Ta-Pt-Ti compound Ta₂PtTi₃ (space group R3̄m, rhombohedral) / DFT (r2SCAN) / mass density 11.53 g/cm3 / mean nearest-neighbour (NN) spacing 2.731 Å / unit-cell parameter a 5.284 Å / lattice constant c 12.52 Å / average distance from the Ti site to its 6 nearest neighbors 2.623 Å
SSeTe₄Zn₆ (space group I222, orthorhombic) / PET-OMat-S+D3(BJ) (machine-learned potential) / V/N 23.1 Å^3/atom
Ti-Nb compound TiNb₄ (space group R3̄m, rhombohedral) / DFT-PBEsol / basal-plane resistivity scaling figure of merit (ρ_0λ) 5.874 10⁻¹⁶ Ω m² / product of resistivity and electron mean free path along the c direction 6.629 10⁻¹⁶ Ω m² / Poisson's ratio (Hill) 0.398 / aggregate compressional wave velocity V_P 5.172 km s⁻¹ / transverse sound velocity v_t of the polycrystalline aggregate 2.130 km s⁻¹ / elastic Debye temperature θ_D 277.4 K
Nb-Pt compound NbPt₃ (space group Pm3̄m, cubic), (001) biaxial strain, ε = +1% / CHGNet 0.3.0 (machine-learned potential) / lowest ω_opt(Γ) (< 0 if imaginary) -30.02 cm-1
Hf2Ir (space group I4/mcm) / GAM / enthalpy of formation -0.47 eV atom⁻¹
Rb₃YI₆ (rubidium yttrium iodide) (space group R3̄, rhombohedral) / hybrid DFT (HSE06) / V/N 52.4 Å^3/atom
Cs₂LaBiTe₄ (cesium lanthanum bismuth telluride) (space group P2/m, monoclinic) / PET-MAD-S 1.6 (machine-learned potential) / enthalpy of formation -1.27 eV atom⁻¹
La₆LuScO₂ (lanthanum lutetium scandium oxide) (space group Fm3̄m, cubic) / MACE-MPA-0 (machine-learned potential) / aggregate compressional wave velocity V_P 3.757 km s⁻¹ / transverse sound velocity v_t of the polycrystalline aggregate 2.115 km s⁻¹ / elastic Debye temperature θ_D 233.0 K
FrRuF₆ (francium ruthenium fluoride) (space group R3̄, rhombohedral) / HSE12 / calculated E_gap 4.59 eV
Ta2CrFe (space group P4/mmm) / hybrid DFT (HSE06) / net spin moment 0.39 Bohr magnetons per atom
inverse perovskite Er₃InN / hybrid DFT (HSE06) / calculated E_gap 0.00 eV
Pt₃SeTe₅ (space group R3, rhombohedral) / r2SCAN+D3(BJ) (remark: doubtful) / near-Fermi-level density of states (DOS, window half-width ≈ 0.2 eV) 0.397 states/eV per atom
delafossite AgInO2 (space group R-3m), +2.4% uniaxial strain along [1-100] / DFT-PBEsol / lowest ω_opt(Γ) (< 0 if imaginary) 84.23 cm-1
AlB2P2As (space group Imm2), +0.5% biaxial strain in the (100) plane / MACE-MPA-0 (machine-learned potential) / total energy per atom referenced to zero strain 0.452 meV/atom / direction-averaged in-plane stress σ_ip (positive for tension) 0.974 GPa
CGe₄Si₃ (space group Pm, monoclinic), (100) biaxial strain, ε_∥ = -3.6%, ε_⊥ = 0 / DFT-PBEsol / near-Fermi-level density of states (DOS, window half-width ≈ 0.2 eV) 0.181 states/eV per atom / total energy per atom referenced to zero strain 33.32 meV/atom / direction-averaged in-plane stress σ_ip (positive for tension) -8.397 GPa
La-Ag-Bi compound LaAgBi₂ (space group P4/nmm, tetragonal) / hybrid DFT (HSE06) / enthalpy of formation -0.73 eV atom⁻¹